| Compound | Space group | Theory | Remark | Result |
|---|---|---|---|---|
| tetragonal CaNi₁₂ | No. 139 | r2SCAN meta-GGA | - | bulk modulus 164 GPa |
| tetragonal Gd₂Cu₂Cd | No. 127 | r2SCAN meta-GGA | - | Drude plasma frequency 3.64 eV; root-mean-square Fermi velocity 3.88 ×10⁵ m/s; product of resistivity and mean free path 16.1 ×10⁻¹⁶ Ω m²; lowest Drude plasma frequency 3.45 eV; Drude plasma energy (maximum over directions) 4.00 eV; ρλ along the most favorable axis 11.9 ×10⁻¹⁶ Ω m² |
| orthorhombic K₂PbCl₄ | No. 55 | r2SCAN+rVV10 | - | heat of formation -1.94 eV per atom |
| monoclinic Hf₄FeCoP₂ | No. 6 | r2SCAN meta-GGA | metallic, and in good metals electrons carry most of the heat | Pugh's ratio B/G 1.74; longitudinal wave speed cL 5.05 km/s; shear-wave speed cs 2.88 km/s; average speed of sound 3.20 km/s; Debye temperature θD 376 K; minimum lattice thermal conductivity 0.94 W/(m K) |